{"formula": "Ge(111) covered by 1 ML H (one per top Ge atom)", "case": "etch step (*Ge)3GeBr + H2O(g) → (*Ge)2GeBr(OH) + *GeH (H2O breaking the Ge-Ge back bond), in-plane supercell area: 1.25 nm2", "xc": "rev-vdW-DF2//r2SCAN+rVV10", "remark": "r2SCAN+rVV10 missed its lab check on barriers", "activation energy E_a, referenced to the adsorbed state [eV]": 2.22, "transition state energy with respect to the separated reactants [eV]": 2.03, "transition-state energy relative to the final state, E_TS − E_FS [eV]": 1.13}
{"formula": "parallel bilayer of Bi2Te3 in AbCaB CaBcA stacking", "case": "stacking order: bottom → top, anions: uppercase", "xc": "rev-vdW-DF2", "remark": "not checked against measurements; sensitive to the choice of valence shells", "spacing of the atomic planes bounding the van der Waals gap [angstrom]": 2.749}
{"formula": "Si-substituted GaAlAs2 (P-4m2, 3.12% of As atoms replaced, dopant density 6.8×10²⁰ cm⁻³)", "case": "atomically ordered alloy, neutral dopants on a regular lattice, r2SCAN cell of the dopant-free crystal, SOC off", "xc": "HSE06 on r2SCAN geometries", "remark": "this method missed its lab check", "calculated ΔE_g on doping (host-like band edges) [eV]": -0.094}
{"formula": "bare amorphous HfO2 substrate", "case": "C atom (in C2H5O; bonded to 3 H and C) of reacted EtOH (split into C2H5O (on Hf) and H (on O)), at a coverage of 0.84/nm²", "xc": "r2SCAN+rVV10", "remark": "one small patch, and a learned potential made the glass; other products may be lower", "shortest C–H bond [angstrom]": 1.09, "C-H bond length (max) [angstrom]": 1.10, "carbon–carbon bond length [angstrom]": 1.52, "height z (z = 0 at the top heavy atom of the adsorbate-free surface) [angstrom]": 0.8}